- CoAgCu3 (space group R3m): DFT (LDA) (remark: doubtful: it includes the strain energy of another functional's geometry) E_form 0.2 eV/atom
- NbRuCo2 (space group P4/mmm): DFT-r2SCAN E_form 0.0 eV/atom
- NbRh2 (space group Fd-3m): SCAN E_form -0.2 eV/atom
- Mn2CdHgS3Se (space group Pm, monoclinic): DFT-PBEsol (remark: not the ground state) E_form -0.4 eV/atom
- Mg2Al5In (space group C222): DFT-HSE06 E_form 0.0 eV/atom
- Mn3Fe5 (space group R32, rhombohedral): DFT-HSE06 E_form 0.2 eV/atom
- LiAgPb2I6 (space group R3, rhombohedral): MACE-MPA-0 (machine-learned potential) E_form -0.8 eV/atom
- InGa2AlAs4 (space group I-42m, tetragonal): WC E_form -0.3 eV/atom
- ScTiNi4 (space group F-43m): r2SCAN+rVV10 E_form -0.4 eV/atom
- Li2TlPO4 (space group I-42m, tetragonal): DFT-PBEsol E_form -2.0 eV/atom
- ScPt2Cu (space group I4/mmm): DFT-PBEsol E_form -0.9 eV/atom
- InAl2P2As (space group P3m1, trigonal): rSCAN (remark: doubtful: it includes the strain energy of another functional's geometry) E_form -0.6 eV/atom
- Ba3CaAu (space group Pm-3m, cubic): DFT-HSE06 (remark: doubtful: it includes the strain energy of another functional's geometry) E_form -0.3 eV/atom
- Zr8MgAl (space group P4/m): TM E_form -0.1 eV/atom
- Cs3Ag2Br (space group P4/mmm, tetragonal): rev-vdW-DF2 E_form -0.6 eV/atom
- Mo2RuAg (space group P4mm, tetragonal): optB88-vdW (remark: doubtful: it includes the strain energy of another functional's geometry) E_form 0.4 eV/atom
- NbRu3Co2 (space group P-6m2, hexagonal): DFT-r2SCAN E_form 0.2 eV/atom
- Cs2AuH5 (space group I4mm, tetragonal): PBEsol+D3 E_form -0.2 eV/atom
- HfPtNiCu (space group Pmmm): DFT-PBEsol E_form -0.5 eV/atom
- Sc3P2Se (space group Immm, orthorhombic): DFT-HSE06 E_form -1.8 eV/atom
- Mg4TaNbN6 (space group C2, monoclinic): DFT-HSE06 E_form -1.2 eV/atom
- TiMoZnAl (space group Pmmm, orthorhombic): DFT-PBEsol E_form -0.3 eV/atom
- Sn3Pb3S2Se4 (space group C2, monoclinic): DFT-PBEsol E_form -0.5 eV/atom
- LaPtBiO6 (space group P312, trigonal): OFR2 E_form -1.6 eV/atom
- Mg2ZnCd2O5 (space group Imm2): DFT (LDA) E_form -1.8 eV/atom
- BaSn2Te3 (space group P-3m1): revTPSS E_form -0.8 eV/atom
- Zr2AgGa (space group P4/mmm, tetragonal): WC E_form -0.4 eV/atom
- BaTaNbF6 (space group P312): DFT-HSE06 E_form -2.8 eV/atom
- HfMo3N4 (space group Pm-3m): DFT-HSE06 (remark: doubtful: it includes the strain energy of another functional's geometry) E_form -0.4 eV/atom
- AlP (space group P4_2/mnm, tetragonal): DFT-HSE06 (remark: doubtful: it includes the strain energy of another functional's geometry) E_form -0.7 eV/atom; vs measured: AlP (sphalerite, F-43m): formation enthalpy = -166.6 kJ/mol, or -0.8633 eV/atom
- Sb2SnSe5 (space group P1, triclinic): TM (remark: doubtful: it includes the strain energy of another functional's geometry) E_form -0.2 eV/atom
- Ag8Ge (space group I4/mmm, tetragonal): r2SCAN-L (remark: doubtful: it includes the strain energy of another functional's geometry) E_form 0.1 eV/atom